Simulation summary

methylated silica glass (SiCOH) with three Si atoms per methyl group (simulation cell Si$_{30}$C$_{10}$O$_{55}$H$_{30}$), reaction Si-CH3 + HF → Si-F + CH4 of one molecule with one Si-CH3 bond, at one 1.83 Å Si–C linkage selected for a low-energy saddle point, target Si bonded to 3 O and 1 C, leaving C to 3 H and 1 Si, with Si–C–X angles of 109°, 111° and 113° by rev-vdW-DF2 on r2SCAN+rVV10 geometries (remark: the same calculation in r2SCAN+rVV10 missed its lab check on reaction energies; the glass is a bond-switching model) → reaction energy ΔE (from the isolated molecule and bare glass, byproduct released as gas, negative if favorable) -1.35 eV
dissociation step *CH$_2$CCCHCH$_2$CHC → *CCHCH$_2$CHC + *CH$_2$C on the (111) facet of Ir by rev-vdW-DF2 (remark: this method missed its lab check) → transition-state energy relative to the adsorbed reactant 0.80 eV
NH$_2$ on Si-terminated t-WSi$_2$(112), supercell area of 1.24 nm² by r2SCAN+rVV10//rev-vdW-DF2 (remark: not checked against measurements; the surface itself rearranges) → mean energy of formation per adsorbate from NH$_3$(g) and H$_2$(g) at 13.7 per nm² -0.57 eV, mean energy of formation per adsorbate from NH$_3$(g) and H$_2$(g) at 16.1 per nm² -0.32 eV
the reaction CHOH* → HCO* + H* on Ni-terminated δ-Ni2Si(100) (axes b < a < c) by harmonic transition-state theory on rev-vdW-DF2 (remark: this method missed its lab check on barriers) → log10 of the forward rate constant in s⁻¹ at 200 °C 9.5, log10 of the forward rate constant in s⁻¹ at 300 °C 10.2, log10 of the forward rate constant in s⁻¹ at 400 °C 10.6, 300 °C reverse rate constant per site at unit coverages, log10(k/s⁻¹) 5.0
SiF$_4$ on an initially clean (110) surface of RuAl, molecular adsorption, coverage 1.00 nm⁻² by rev-vdW-DF2 (remark: the same calculation in r2SCAN+rVV10 missed its lab check; partly dissociated, with a bond stretched by over 18%; at best metastable, as a reacted form is lower in r2SCAN+rVV10) → electronic adsorption energy ΔE$_{ads}$, exothermic negative -0.45 eV
CCO/Ru(0001) adsorption system by optB88-vdW//rev-vdW-DF2 (remark: the same calculation in rev-vdW-DF2 missed its lab check) → formation energy E$_f$ with respect to gaseous CH$_4$, H$_2$O and H$_2$ 2.42 eV
gaseous TaCl4(OH), name: tetrachloro(hydroxo)tantalum by binary-encounter-Bethe (BEB) theory on Hartree-Fock orbitals with an ωB97M-V threshold (remark: not checked against measurements; Hartree-Fock's electronic state may differ from DFT's) → electron collisional ionisation rate coefficient in a Maxwellian plasma with kT_e = 2 eV 1.9e-16 m³/s, electron collisional ionisation rate coefficient in a Maxwellian plasma with kT_e = 3 eV 2.2e-15 m³/s, electron collisional ionisation rate coefficient in a Maxwellian plasma with kT_e = 5 eV 1.8e-14 m³/s, electron collisional ionisation rate coefficient in a Maxwellian plasma with kT_e = 10 eV 1.1e-13 m³/s
MoO2(CH3C(O)CHC(CH2)O)(acac) adsorbed on Mo(111), acac: acetylacetonate by rev-vdW-DF2 (remark: this method missed its lab check) → formation energy (reference phases: Mo(s), CH$_4$(g), H$_2$O(g), H$_2$(g)) 2.69 eV
one C-for-Al substitution 5.3 Å deep in Al$_3$Ta(110) with Al termination, optimized geometry has C off its nominal site by RPBE on rescaled rev-vdW-DF2 geometries (remark: the same calculation in rev-vdW-DF2 missed its lab check on pure metals) → reaction energy for C substitution on the Al site, consuming CH$_4$(g) and producing 2 H$_2$(g) and Al(s) 4.10 eV
amorphous InGaZnO4 of low density (5.53 g/cm³), O atom (bonded to 1 In and 2 Ga at 1.81 to 2.18 Å), defect-free, quenched sample 5 by LAK on r2SCAN geometries (remark: such values missed their lab check; a learned potential made the glass; the sign means little, as η is near 1) → oxygen-17 quadrupolar coupling C_Q -3.86 MHz
gas-phase dissociation Ta(vinyl)Cl4 → Ta(vinyl)Cl3 + Cl by PBE0-D3(BJ)//ωB97X-D3(BJ) (remark: not checked against measurements) → BDE at 0 K 3.73 eV
hydroxylated m-ZrO$_2$($\bar{1}$11) with 4.5 bridging OH/nm², reaction O-H* + Hf(NMe2)4 → O-Hf(NMe2)3* + HNMe2 (Hf(NMe2)4 = tetrakis(dimethylamido)hafnium) at a full inhibitor layer of butylphosphonic acid (bound by BuPO3H2 + OH* → PC4H10O3* + H2O; 4.5 per nm²), surface cell area 1.33 nm² by optB88-vdW//r2SCAN+rVV10 (remark: not checked against measurements; from a constrained structure, not a true saddle; the reference layer relaxed to a lower form) → apparent barrier (transition state vs. separated reactants) 10.40 eV, ΔE‡ (from the adsorbed state) 11.40 eV, inhibitor-induced shift in transition-state energy (inhibited minus uninhibited surface, each at its best site) 12.62 eV